DD-PBE0 on HSE06 geometries gives a Ge vacancy defect neighboring a Si vacancy defect (Vac_{Ge}–Vac_{Si}) in zinc-blende SiGe (space group F-43m) (an ordered alloy, charge -2, spin 1, about Cs symmetry, nucleus: Si with 4 Ge at 2.40 to 2.44 Å, 4.33 Å from the atom with the most spin, mean of 4 alike) (remark: the isotropic part lacks core polarization) an isotropic part of the ²⁹Si hyperfine tensor of -14.1 MHz and a ²⁹Si anisotropic HFCC A_aniso (A∥ = A_iso + 2A_aniso) of -2.95 MHz.